- rhombohedral manganese(IV) sulfate (R3): r2SCAN+U energy of formation -1.47 eV per atom
- triclinic Hg₂RhF₈ (P-1): DFT-r2SCAN nearest neighbours (Rh–F) 1.88 Å, nearest neighbours (Hg–F) 2.23 Å
- La2MnScSe5 (Cmc21): DFT-r2SCAN electrons per atom (filled shells, La 5d) 1.8, electrons per atom (filled shells, La 4f) 0.2, band centre from the Fermi level (filled shells, La 4f) -3.01 eV, electrons per atom (filled shells, Mn 3d) 5.4, band centre from the Fermi level (filled shells, Mn 3d) -4.19 eV, electrons per atom (filled shells, Sc 3d) 1.7
- Ba2PtAg (Amm2): DFT-r2SCAN volume 32.4 Å³ per atom
- orthorhombic HfNiRhPt (Pmmm): DFT-r2SCAN shear modulus 115 GPa, Young's modulus 296 GPa, Poisson ratio 0.28, density 15.2 g/cm³, hydrostatic bulk modulus 226 GPa, universal anisotropy index 0.33
- hexagonal HfCu₂ (P6/mmm): DFT-r2SCAN states at the Fermi level 0.41 per eV per atom
- trigonal KLi₂LaSb₂ (P-3m1): DFT-HSE06 calculated least direct gap 1.69 eV, calculated band gap with spin-orbit coupling 0.87 eV, calculated least direct gap with spin-orbit coupling 1.53 eV
- La2Cu3Zn6 (P-62m): DFT-r2SCAN width of hyperbolic range 0.00 eV, mean interband ε2 from 800 to 2500 nm 55